First-principles data

GGA-PBEsol predicts that cubic ZrIr₂Zn (Fm-3m, no. 225) has an average DOS within approximately ±0.2 eV of the Fermi level of 0.118 states/eV per atom.
r²SCAN gives a (110)-oriented surface of tetragonal AuZn₂Ga (P4/mmm, no. 123) (7.4 Å thick layer) (remark: doubtful) an average DOS within approximately ±0.2 eV of the Fermi level of 0.277 states/eV per atom.
DFT-LDA gives a (10-10)-oriented surface of trigonal MgRh₃In₂ (P-3m1, no. 164) (7.7 Å thick layer) an average DOS within approximately ±0.2 eV of the Fermi level of 0.468 states/eV per atom.
DFT-LDA gives a (101)-oriented surface of tetragonal Co₂TlSe₂ (I4/mmm, no. 139) (7.3 Å thick layer) an average DOS within approximately ±0.2 eV of the Fermi level of 0.640 states/eV per atom and a largest local spin magnetic moment μ_spin of 0.001 μB.
TASK gives a (0001)-oriented surface of rhombohedral Sc₄RhNi₂ (R-3m, no. 166) (14.4 Å thick layer) an average DOS within approximately ±0.2 eV of the Fermi level of 0.434 states/eV per atom.
HISS gives a (100) surface slab of BaMgAu₂Zn (thickness t ≈ 9 Å) an average DOS within approximately ±0.2 eV of the Fermi level of 0.484 states/eV per atom.
GGA-PBEsol predicts that the (001) surface of Zr2Zn3 (Cmcm) (4.2 Å film) has an average DOS within approximately ±0.2 eV of the Fermi level of 1.162 states/eV per atom.
GGA-PBEsol predicts that the (10-10) surface of HfNiAl (P-62m) (5.9 Å film) has an average DOS within approximately ±0.2 eV of the Fermi level of 0.893 states/eV per atom.
DFT-LDA predicts that a (100)-oriented surface of tetragonal NpAs₂ (P4/nmm, no. 129) (3.9 Å thick layer) has an average DOS within approximately ±0.2 eV of the Fermi level of 2.990 states/eV per atom, a spin polarization P close to the Fermi level of 94.96 % and a largest local spin magnetic moment μ_spin of 3.071 μB.
HSE gives a (101)-oriented surface of tetragonal Ta₂Ru (P4/mmm, no. 123) (12.1 Å thick layer) an average DOS within approximately ±0.2 eV of the Fermi level of 0.541 states/eV per atom.
GGA-PBEsol gives monoclinic La₂ZnSi (P2₁/m, no. 11) an average DOS within approximately ±0.2 eV of the Fermi level of 0.912 states/eV per atom, a G_Hill of 15.70 GPa, an E_Hill of 42.87 GPa, a Poisson's ratio νH in the Hill approximation of 0.365, a vL (polycrystal) of 3.489 km s⁻¹ and a transverse sound velocity vt of the polycrystalline aggregate of 1.608 km s⁻¹.
HSE gives tetragonal TiPd₃Zn₂ (P4/mmm, no. 123) an average DOS within approximately ±0.2 eV of the Fermi level of 0.269 states/eV per atom, a spin polarization P close to the Fermi level of 28.08 % and a largest local spin magnetic moment μ_spin of 0.777 μB.